First-principles data

When substitutional Re on the Ti site (Re_Ti) in antiferrodistortive TiSrO3 (charge +2, spin 1/2, about C1 symmetry, nucleus: O with 1 Re at 1.85 Å, 1 Ti at 2.16 Å and 2 Sr at 2.71 to 2.75 Å, 1.85 Å from the atom with the most spin) is calculated with HSE06 (remark: some of the distortion may be the host's own), the principal ¹⁷O hyperfine value (smallest in size) is -1.54 MHz, the principal ¹⁷O hyperfine value (middle in size) is 3.71 MHz, the principal ¹⁷O hyperfine value (largest in size) is 3.86 MHz and the core-polarization part of the isotropic ¹⁷O hyperfine coupling is -3.17 MHz.